First-principles data

With hybrid DFT (HSE06), we obtain for B₂N₃Sc (space group P6₃/mcm, no. 193) a calculated smallest direct gap of 2.409 eV.

With DFT (PBE), we obtain for Mo (space group I4/mmm, no. 139) a density of 9.873 g/cm³, a mean distance to the nearest neighbour of 2.637 Å, a lattice constant a of 2.637 Å, a lattice constant c of 4.642 Å and a mean distance from the Mo site to its 12 nearest neighbours of 2.864 Å. Measurements on Mo (Im-3m) find a density of 10220 kg/m³ (>99% pure).

With DFT-LDA, we obtain for CdMoO₆Te (space group P4̄2₁m, no. 113) (biaxially strained by +2.4% in the (001) plane, cell otherwise fixed) a calculated smallest direct gap of 3.191 eV. In experiments on unstrained CdMoO6Te (tetragonal, P-421m), the band gap is 3.59 eV.

Calculations on ilmenite-type O₃TiZn (space group R3̄, no. 148) with hybrid DFT (HSE06) yield a calculated band gap of 4.75 eV. Measurements on it find a band gap of 3.1 eV.

Calculations on SmCo2Ge2 (space group I4/mmm) (-0.8% biaxial strain in the (001) plane) with MACE-MPA-0 (machine-learned potential) yield a volume of 16.2 Å³ per atom.

With DFT (PBE), we obtain for Au4InSn (space group C2) (+1.6% biaxial strain in the (001) plane, other dimensions held) a density of states within about 0.2 eV of the Fermi level of 0.325 states/eV per atom.

With DFT (PBEsol), we obtain for MoO₆Tl₂ (space group P3̄1m, no. 162) (in the unit cell of In₂MoO₆) (remark: without LO-TO splitting) a highest zone-center phonon of 832 cm⁻¹.

Calculations on CFKO₃Sr (space group P6̄m2, no. 187) with GLLB-SC yield an electron effective mass of 0.65 electron masses.

With SCAN, we obtain for CuPt-ordered InP₀.₅As₀.₅ (space group R3m, no. 160) a calculated smallest direct gap of 0.408 eV.

Calculations on GePt₆Si₂ (space group P6̄, no. 174) with PET-OMat-S (machine-learned potential) yield a formation energy of -0.54 eV per atom.

Calculations on CSiSnTa (space group Pmm2, no. 25) (-0.5% axial strain in the [001] direction) with DFT (PBE) yield a lattice constant a of 2.998 Å, a lattice constant b of 3.110 Å, a lattice constant c of 7.310 Å, a density of 8.277 g/cm³, a mean distance to the nearest neighbour of 2.142 Å and a shortest distance from Ta to its first shell of neighbours of 2.700 Å.

With HSE06@PBE, we obtain for a free-standing 2D crystal of Bi₂GeSeTe₃ (remark: doubtful: the step to a band edge, which was taken from another method's bands, may not hold here) a calculated band gap of 0.60 eV.